Formula, Symmetry, System, Theory, Remark, Work function [eV]
tetragonal Ni2PtCoFe2(110) surface, P4mm, thickness t = 7.3 Å, HSE, -, 4.38
trigonal NiCo2TaSi5(11-20) surface, P3m1, thickness t = 7.6 Å, r²SCAN, -, 4.79
triclinic SnNi8As2(001) surface, P-1, thickness t = 12.0 Å, r2SCAN+rVV10, -, 4.90
In2Te, C2/m, "(001) surface, 12.4 Å film", DFT-LDA, doubtful, 4.52
Ni2Co3Fe2, -, "(100) surface slab, approximately 8 Å thick, indexed in the ordered unit cell, with Mn on the outermost Fe sites", HSEsol, -, 3.81
tetragonal PtIrCaSi2(100) surface, P4/nmm, thickness t = 8.2 Å, r2SCAN+SOC, -, 4.22
InSc2N, -, "(10-10) surface slab, approximately 14 Å thick, indexed in the ordered unit cell, with Al on the outermost In sites", GGA-PBEsol, -, 3.27
Ag2Al, C2/c, "(100) surface, 14.2 Å film", DFT-LDA, -, 4.59
YSc2PtGa3Ge2, Amm2, "(010) surface, 17.8 Å film", optB88-vdW, -, 3.56
rhombohedral La5NS4(100) surface, R-3m, thickness t = 13.6 Å, HSE, -, 3.47
trigonal AlCu2(11-20) surface, P-3m1, thickness t = 8.2 Å, MS-B86bl, -, 4.58
monoclinic Ni6CoFe3(010) surface, P2_1/m, thickness t = 4.0 Å, r2SCAN+rVV10, -, 5.02
Ca3Mg2Ag, P4/mmm, "(110) surface, 5.2 Å film", r2SCAN+D3(BJ), -, 2.78
orthorhombic CoNbP(100) surface, Pnma, thickness t = 6.1 Å, r²SCAN, -, 4.68
Ni8Sb, I4/mmm, "(001) surface, 5.4 Å film", r²SCAN, -, 4.79
hexagonal Sn3CuAu2(11-20) surface, P6_322, thickness t = 3.7 Å, r2SCAN+D3(BJ), -, 4.47
Pt2CuIn4, R-3m, "(11-20) surface, 6.4 Å film", r2SCAN+SOC, -, 4.38
orthorhombic Cu2Sr3Ge3(110) surface, Cmcm, thickness t = 7.9 Å, WC, -, 3.05
hexagonal In2ZnMg6(10-10) surface, P-62m, thickness t = 14.0 Å, HSE, -, 3.92
tetragonal PdZrSc2(110) surface, P4/mmm, thickness t = 4.6 Å, r2SCAN+SOC, -, 3.33
tetragonal Zn2Ca2Sr(100) surface, I4/mmm, thickness t = 4.9 Å, HSE, -, 2.31
tetragonal In4AgLa5(101) surface, P4/mmm, thickness t = 10.9 Å, HSE12, -, 3.61
tetragonal BiIn2Ti5(100) surface, I4/mmm, thickness t = 10.4 Å, DFT-LDA, -, 4.24
Pt2Ag, -, "(11-20) film, about 12 Å thick ({110} on the underlying cubic axes), with Li for the outermost Ag", HSE, -, 4.46